Computed values

Formula; Space group; System; Method; Remark; γ_surf [J m-2]
tetragonal ordered Y2Si0.5Ge0.5S; I-4m2; (100)-oriented surface, 8.5 Å thin film; SG4; doubtful: it includes the strain energy of another functional's geometry; 0.87